First-principles data

Formula  Symmetry  Functional  Shear modulus G [GPa]  Young's modulus of elasticity [GPa]
Rh48CrW15  Fmm2  DFT (r2SCAN)  148  383
Ti4CO  Imma  DFT (r2SCAN)  92  234
Pt24Ca7GeO48  Cmmm  DFT (PBEsol)  61  167
ZrSc4O  C2/c  DFT (r2SCAN)  46  117